{"compound": "3C-CSi", "space_group": "F-43m, no. 216", "system": "B–N complex (BC–NC), 3C polytype, charge state +1, S = 1/2, approximately Cs symmetry", "method": "r²SCAN on HSE06 geometries", "spin population summed over all B atoms [electrons]": 0.28, "spin population summed over all C atoms [electrons]": 0.54, "spin population summed over all N atoms [electrons]": 0.00, "spin population summed over all Si atoms [electrons]": 0.17}
{"compound": "Mg at the Σ11 [1-10] symmetric tilt grain boundary with (113) boundary plane in fcc Al", "system": "substitutional solute on the Al site, 1.08 atoms nm⁻²", "method": "LAK + Landauer transport", "remark": "the same calculation in r2SCAN missed its lab check on pure metals' clean boundaries; may not be converged", "additional specific resistance due to the solute [fΩ m²]": 0.016, "ASR (area-specific resistance) [fΩ m²]": 0.377, "mean reflection coefficient for electrons [%]": 34.7, "G/A (Landauer) [×10¹⁵ S/m²]": 0.9199}
{"compound": "monoclinic HfO2", "space_group": "P21/c, no. 14", "system": "Sc–vacancy complex (ScHf–VO), charge 0, spin 1/2, on the O site with 3 Hf at a mean 2.08 Å, about C1 symmetry, nucleus: O with 3 Hf at 2.04 to 2.16 Å, 3.73 Å from the atom with the most spin", "method": "DD-PBE0 on HSE06 geometries", "¹⁷O A_iso [MHz]": -7.96, "anisotropic part b of the ¹⁷O hyperfine interaction (A∥ = a_iso + 2b) [MHz]": -1.42, "CQ(¹⁷O) [MHz]": 1.10, "Voronoi spin population of the atom [electrons]": 0.035}
{"compound": "As dangling bond backed by one As atom, one Ga atom and one In atom near the Al2O3 interface with the As-terminated (001) face of In0.5Ga0.5As", "system": "1.4 Å into the In0.5Ga0.5As from interface 2, the lower As-terminated (001) face of In0.5Ga0.5As against Al2O3, total charge 0, reaction: among the atoms of As-H + HF, a step that breaks As-H, As-H and Al-F and forms As-F and H-H", "method": "r²SCAN", "remark": "one path at one site in one model; a more direct path may be much lower; more than one step, with one saddle converged; not checked against measurements", "saddle-point energy measured from the neutral passivated site and a gas-phase HF molecule at infinite separation [eV]": 0.47}
{"compound": "MgO (magnesium oxide)", "system": "O self-interstitial (O_i), charge 0, D3d symmetry, atom: the defect's O, with 1 O and 3 Mg as neighbours", "method": "r²SCAN", "largest eigenvalue of the on-site force-constant matrix (all other atoms held fixed) [eV/Å²]": 40.1, "second-largest eigenvalue of the single-atom Hessian (all other atoms frozen) [eV/Å²]": 14.6, "on-site force constant along the softest direction (all other atoms fixed) [eV/Å²]": 14.5}
{"compound": "Al(C2H5) on the (101) face of Al/Cu-terminated θ-CuAl2", "method": "RPBE//rev-vdW-DF2", "remark": "the same calculation in rev-vdW-DF2 missed its lab check", "formation energy referenced to solid Al and gas-phase CH4 and H2 [eV]": 1.33}
{"compound": "I in place of one Si atom 3.4 Å below the Si/Ti-terminated TiSi(210) surface", "system": "axes b < c < a", "method": "BEEF-vdW on rescaled rev-vdW-DF2 geometries", "remark": "the same calculation in rev-vdW-DF2 missed its lab check on pure metals", "I_Si defect formation energy with chemical potentials fixed by gas-phase HI minus ½ H2 for I and the elemental solid for Si [eV]": 4.17, "solute segregation energy (zero at the corresponding site 5.0 Å deep, negative where this site is more stable) [eV]": 0.04}
{"compound": "otherwise H-passivated Ge(001)-2×1 surface", "system": "reaction Si2Cl6(g) → Si2Cl5* + Cl* (dissociative adsorption) at the two atoms of one dimer (bare Ge and bare Ge), slab model with a 2.56 nm² lateral cell", "method": "r²SCAN+rVV10", "remark": "not checked against measurements", "adsorption energy of the reactant before it reacts (negative values mean binding) [eV]": -0.52, "reaction energy from separated reactants to product [eV]": -1.92}
{"compound": "gaseous Cu(nacnac)(NH3)", "system": "name: ammine(N,N'-dimethyl-2,4-pentanediiminato)copper", "method": "binary-encounter-Bethe (BEB) theory on G0W0 levels//ωB97X-D3(BJ)", "remark": "not checked against measurements", "total electron-impact ionization cross section at 50 eV [Å²]": 31.8, "total electron-impact ionization cross section at 70 eV [Å²]": 33.8, "total electron-impact ionization cross section at 100 eV [Å²]": 33.3, "total electron-impact ionization cross section at 200 eV [Å²]": 27.5, "total electron-impact ionization cross section at 500 eV [Å²]": 17.0, "total electron-impact ionization cross section at 1000 eV [Å²]": 10.6}
{"compound": "the reaction TaH3* → TaH2* + H* on N-terminated ε-TaN(10-11)", "method": "harmonic transition-state theory on optB88-vdW//rev-vdW-DF2", "remark": "the same calculation in rev-vdW-DF2 missed its lab check on barriers", "log10 kf(200 °C) in s⁻¹": 6.7, "log10 kf(300 °C) in s⁻¹": 7.7, "log10 kf(400 °C) in s⁻¹": 8.5, "log10(k_rev/s⁻¹) at 300 °C, per site at unit coverages": 6.0}
{"compound": "BN", "space_group": "F-43m", "system": "Ni on B's site, net spin 2 μB at charge -1 and 1 μB at charge -2", "method": "HSE06", "remark": "such values missed their lab check", "spectral width of the emission at T = 0 K (h⁺ capture, initial q = -2) [eV]": 0.52}
{"compound": "H2SO5-mediated Si–Si oxidation in water at the SiF2-Si edge unit of a Si(100) cluster model (ten-atom Si cage, dangling bonds saturated with hydrogen)", "system": "+3 explicit H2O, [preassociated etchant] = 1 M, stepwise oxidation", "method": "ωB97M-V/C-PCM//B3LYP-D4", "remark": "this method missed its lab check", "ΔGRC relative to isolated reactants (T = 25 °C) [kJ mol⁻¹]": 32.9, "ΔG_TS1 referenced to the separate reactants (Si–O bond making and H transfer, T = 25 °C) [kJ mol⁻¹]": 87.4, "G(adduct intermediate) − G(separated reactants) at 25 °C [kJ mol⁻¹]": 83.7, "Gibbs energy at 25 °C of the second activated complex (formation of Si–O, scission of Si–Si and O–O, transfer of hydrogen) taking the separated reactants as zero [kJ mol⁻¹]": 111.4, "Gibbs free energy change from the separated reactants to the product complex at 25 °C [kJ mol⁻¹]": -502.9}
{"compound": "hydroxylated m-ZrO2(001) surface at a bridging OH coverage of 7.5 nm⁻²", "system": "band of the symmetric Si-C stretch of CH3 bonded to Si (one mode per cell) at the reacting site after the step O-H* + SiMe3(NMe2) → O-SiMe3* + HNMe2, computational cell 1.1 nm² in area", "method": "r²SCAN+rVV10", "remark": "the product may have lower forms", "average length of the stretching bonds [Å]": 1.869, "bond-projected interatomic force constant in Cartesian coordinates [eV/Å²]": 14.6}
{"compound": "silanol-terminated SiO2 (α-cristobalite, (101) face) with 4.9 single ≡Si–OH sites per nm²", "system": "C atom (in C4H13N2O3Si; bonded to 2 H, N and O) of the adsorbed product of the step O-SiH(NMe2)2* + O3 → O-SiH(NMe2)(NMeCH2-OOOH)* (earlier: SiH(NMe2)3 binds at O-H and loses NMe2 as HNMe2), θ = 0.61 nm⁻²", "method": "r²SCAN on r²SCAN+rVV10 geometries", "remark": "the product may have lower forms", "net Bader charge of the carbon atom in the ground state [e]": 0.87, "Bader charge on core-ionised C, counting the hole's positive charge [e]": -0.27, "change in adsorbate Bader electron population from the ground state to the core-hole state (overestimates electron transfer)": 0.08}
{"compound": "the reaction SiH3N(CH3)2* → N(CH3)2* + SiH3* on Ni/Si-terminated NiSi(111) precovered with 6.9 Cl per nm²", "system": "1.16 nm² cell", "method": "RPBE//rev-vdW-DF2", "remark": "the layer rearranges into a higher form than its reference, and a lower one may exist; only an estimate, as no saddle converged", "transition-state level on the energy profile, with the gas-phase reactant as zero [eV]": 2.46}
{"compound": "gaseous Y(NH2)(OiPr)2", "system": "name: amidodiisopropoxoyttrium", "method": "ωB97X-D3(BJ)", "zero-point energy [eV]": 5.989}